First-principles data

formula & case & functional & remark & result \\
\hline
single gas-phase pair of neutral K and Kr atoms & different orbitals for different spins, lowest state found & scalar-relativistic r²SCAN & - & excess of α over β electrons at an interatomic distance of 3.25 Å 1; excess of α over β electrons at an interatomic distance of 3.5 Å 1 \\
an isolated pair of neutral Cr and Pb atoms & lowest electronic state found, spin-unrestricted & scalar-relativistic r²SCAN & - & excess of α over β electrons at an interatomic distance of 0.8 Å 0.00; excess of α over β electrons at an interatomic distance of 0.9 Å 0.00 \\
single gas-phase pair of neutral Te and Ba atoms & different orbitals for different spins, lowest state found & scalar-relativistic ωB97M-V & unlike r2SCAN's & excess of α over β electrons at an interatomic distance of 0.6 Å 4 \\
single gas-phase pair of neutral Rh and Sb atoms & different orbitals for different spins, lowest state found & scalar-relativistic MP2 & unlike r2SCAN's & excess of α over β electrons at an interatomic distance of 1.4 Å 0.00 \\
an isolated pair of neutral P and Ar atoms & lowest electronic state found, spin-unrestricted & scalar-relativistic ωB97M-V & unlike r2SCAN's & excess of α over β electrons at an interatomic distance of 0.15 Å 1; excess of α over β electrons at an interatomic distance of 0.9 Å 1 \\
single gas-phase pair of neutral Ni and Ba atoms & different orbitals for different spins, lowest state found & scalar-relativistic LDA & unlike r2SCAN's & excess of α over β electrons at an interatomic distance of 0.6 Å 2 \\
single gas-phase pair of neutral H and Cr atoms & different orbitals for different spins, lowest state found & scalar-relativistic CCSD(T) & unlike r2SCAN's & excess of α over β electrons at an interatomic distance of 0.5 Å 3; excess of α over β electrons at an interatomic distance of 0.6 Å 3 \\
single gas-phase pair of neutral Mn and Os atoms & different orbitals for different spins, lowest state found & scalar-relativistic LDA & unlike r2SCAN's & excess of α over β electrons at an interatomic distance of 0.5 Å 1 \\
single gas-phase pair of neutral Ge and Cs atoms & different orbitals for different spins, lowest state found & scalar-relativistic PBE0 & unlike r2SCAN's & excess of α over β electrons at an interatomic distance of 0.5 Å 3 \\
single gas-phase pair of neutral Ca and Br atoms & different orbitals for different spins, lowest state found & scalar-relativistic r²SCAN & - & excess of α over β electrons at an interatomic distance of 2 Å 1; excess of α over β electrons at an interatomic distance of 2.2 Å 1 \\
single gas-phase pair of neutral P and Lu atoms & different orbitals for different spins, lowest state found & scalar-relativistic r²SCAN & - & excess of α over β electrons at an interatomic distance of 0.6 Å 2; excess of α over β electrons at an interatomic distance of 0.7 Å 2; excess of α over β electrons at an interatomic distance of 0.8 Å 2; excess of α over β electrons at an interatomic distance of 0.9 Å 2; excess of α over β electrons at an interatomic distance of 1 Å 2; excess of α over β electrons at an interatomic distance of 1.1 Å 2 \\
single gas-phase pair of neutral Zr and Cs atoms & different orbitals for different spins, lowest state found & scalar-relativistic MP2 & less sure, as one determinant describes the pair poorly; unlike r2SCAN's & excess of α over β electrons at an interatomic distance of 2.6 Å 3 \\
single gas-phase pair of neutral Ti and Nb atoms & different orbitals for different spins, lowest state found & scalar-relativistic r²SCAN & - & excess of α over β electrons at an interatomic distance of 0.6 Å 1; excess of α over β electrons at an interatomic distance of 0.7 Å 1; excess of α over β electrons at an interatomic distance of 0.8 Å 1; excess of α over β electrons at an interatomic distance of 0.9 Å 1; excess of α over β electrons at an interatomic distance of 1 Å 1; excess of α over β electrons at an interatomic distance of 1.1 Å 1 \\
single gas-phase pair of neutral K and Nb atoms & different orbitals for different spins, lowest state found & scalar-relativistic MP2 & less sure, as one determinant describes the pair poorly; unlike r2SCAN's & excess of α over β electrons at an interatomic distance of 2 Å 4 \\
single gas-phase pair of neutral Al and Tc atoms & different orbitals for different spins, lowest state found & scalar-relativistic MP2 & unlike r2SCAN's & excess of α over β electrons at an interatomic distance of 0.25 Å 0.00; excess of α over β electrons at an interatomic distance of 0.3 Å 0.00; excess of α over β electrons at an interatomic distance of 0.35 Å 0.00; excess of α over β electrons at an interatomic distance of 1.2 Å 0.00; excess of α over β electrons at an interatomic distance of 1.6 Å 2; excess of α over β electrons at an interatomic distance of 1.8 Å 2 \\
an isolated pair of neutral Mo and Rh atoms & lowest electronic state found, spin-unrestricted & scalar-relativistic r²SCAN & - & excess of α over β electrons at an interatomic distance of 0.3 Å 1; excess of α over β electrons at an interatomic distance of 0.35 Å 3; excess of α over β electrons at an interatomic distance of 0.4 Å 1; excess of α over β electrons at an interatomic distance of 0.5 Å 3; excess of α over β electrons at an interatomic distance of 0.6 Å 5; excess of α over β electrons at an interatomic distance of 0.8 Å 3 \\
single gas-phase pair of neutral B and K atoms & different orbitals for different spins, lowest state found & scalar-relativistic r²SCAN & - & excess of α over β electrons at an interatomic distance of 0.07 Å 6; excess of α over β electrons at an interatomic distance of 0.1 Å 4; excess of α over β electrons at an interatomic distance of 0.125 Å 2; excess of α over β electrons at an interatomic distance of 0.15 Å 2; excess of α over β electrons at an interatomic distance of 0.2 Å 2; excess of α over β electrons at an interatomic distance of 0.25 Å 0.00 \\
an isolated pair of neutral Ar and Y atoms & lowest electronic state found, spin-unrestricted & scalar-relativistic r²SCAN & - & excess of α over β electrons at an interatomic distance of 2 Å 1 \\
an isolated pair of neutral Kr and La atoms & lowest electronic state found, spin-unrestricted & scalar-relativistic r²SCAN & - & excess of α over β electrons at an interatomic distance of 3 Å 3; excess of α over β electrons at an interatomic distance of 3.25 Å 3; excess of α over β electrons at an interatomic distance of 3.5 Å 3 \\
single gas-phase pair of neutral Na and Al atoms & different orbitals for different spins, lowest state found & scalar-relativistic LDA & unlike r2SCAN's & excess of α over β electrons at an interatomic distance of 2.6 Å 0.00 \\
single gas-phase pair of neutral O and Kr atoms & different orbitals for different spins, lowest state found & scalar-relativistic Hartree-Fock & unlike r2SCAN's & excess of α over β electrons at an interatomic distance of 0.25 Å 2 \\
single gas-phase pair of neutral Sc and Cs atoms & different orbitals for different spins, lowest state found & scalar-relativistic r²SCAN & - & excess of α over β electrons at an interatomic distance of 2.4 Å 2; excess of α over β electrons at an interatomic distance of 2.6 Å 2; excess of α over β electrons at an interatomic distance of 2.8 Å 2; excess of α over β electrons at an interatomic distance of 3 Å 2 \\
an isolated pair of neutral Sr and Tl atoms & lowest electronic state found, spin-unrestricted & scalar-relativistic r²SCAN & - & excess of α over β electrons at an interatomic distance of 0.8 Å 1; excess of α over β electrons at an interatomic distance of 0.9 Å 1; excess of α over β electrons at an interatomic distance of 1 Å 1; excess of α over β electrons at an interatomic distance of 1.1 Å 1; excess of α over β electrons at an interatomic distance of 1.2 Å 1; excess of α over β electrons at an interatomic distance of 1.3 Å 1 \\
single gas-phase pair of neutral Ne and Ga atoms & different orbitals for different spins, lowest state found & scalar-relativistic r²SCAN & - & excess of α over β electrons at an interatomic distance of 1 Å 1; excess of α over β electrons at an interatomic distance of 1.1 Å 1; excess of α over β electrons at an interatomic distance of 1.2 Å 1; excess of α over β electrons at an interatomic distance of 1.3 Å 1; excess of α over β electrons at an interatomic distance of 1.4 Å 1; excess of α over β electrons at an interatomic distance of 1.5 Å 1 \\
an isolated pair of neutral Fe and Ir atoms & lowest electronic state found, spin-unrestricted & scalar-relativistic Hartree-Fock & unlike r2SCAN's & excess of α over β electrons at an interatomic distance of 1.4 Å 3; excess of α over β electrons at an interatomic distance of 1.8 Å 7; excess of α over β electrons at an interatomic distance of 2 Å 3 \\
an isolated pair of neutral Ga and Y atoms & lowest electronic state found, spin-unrestricted & scalar-relativistic MP2 & unlike r2SCAN's & excess of α over β electrons at an interatomic distance of 0.9 Å 0.00 \\
single gas-phase pair of neutral W and Pb atoms & different orbitals for different spins, lowest state found & scalar-relativistic r²SCAN & spin-contaminated, so the true ground state's may differ & excess of α over β electrons at an interatomic distance of 1.5 Å 2; excess of α over β electrons at an interatomic distance of 1.6 Å 2; excess of α over β electrons at an interatomic distance of 2 Å 4; excess of α over β electrons at an interatomic distance of 2.2 Å 4; excess of α over β electrons at an interatomic distance of 2.4 Å 4; excess of α over β electrons at an interatomic distance of 2.6 Å 4 \\
single gas-phase pair of neutral S and Sc atoms & different orbitals for different spins, lowest state found & scalar-relativistic r²SCAN & - & excess of α over β electrons at an interatomic distance of 1 Å 3; excess of α over β electrons at an interatomic distance of 1.1 Å 1; excess of α over β electrons at an interatomic distance of 1.2 Å 3; excess of α over β electrons at an interatomic distance of 1.3 Å 1; excess of α over β electrons at an interatomic distance of 1.4 Å 1; excess of α over β electrons at an interatomic distance of 1.5 Å 1 \\
an isolated pair of neutral N and K atoms & lowest electronic state found, spin-unrestricted & scalar-relativistic r²SCAN & - & excess of α over β electrons at an interatomic distance of 0.8 Å 0.00; excess of α over β electrons at an interatomic distance of 0.9 Å 0.00; excess of α over β electrons at an interatomic distance of 1 Å 0.00; excess of α over β electrons at an interatomic distance of 1.1 Å 0.00; excess of α over β electrons at an interatomic distance of 1.2 Å 0.00; excess of α over β electrons at an interatomic distance of 1.3 Å 0.00 \\
single gas-phase pair of neutral Zn and I atoms & different orbitals for different spins, lowest state found & scalar-relativistic r²SCAN & - & excess of α over β electrons at an interatomic distance of 2.2 Å 1; excess of α over β electrons at an interatomic distance of 2.4 Å 1 \\
single gas-phase pair of neutral V and Ge atoms & different orbitals for different spins, lowest state found & scalar-relativistic r²SCAN & - & excess of α over β electrons at an interatomic distance of 0.6 Å 1; excess of α over β electrons at an interatomic distance of 0.7 Å 1; excess of α over β electrons at an interatomic distance of 0.8 Å 1; excess of α over β electrons at an interatomic distance of 0.9 Å 1; excess of α over β electrons at an interatomic distance of 1 Å 1; excess of α over β electrons at an interatomic distance of 1.1 Å 3 \\
single gas-phase pair of neutral Cr and Cu atoms & different orbitals for different spins, lowest state found & scalar-relativistic r²SCAN & - & excess of α over β electrons at an interatomic distance of 0.6 Å 5; excess of α over β electrons at an interatomic distance of 0.7 Å 3; excess of α over β electrons at an interatomic distance of 0.8 Å 3; excess of α over β electrons at an interatomic distance of 0.9 Å 3; excess of α over β electrons at an interatomic distance of 1 Å 3; excess of α over β electrons at an interatomic distance of 1.1 Å 3 \\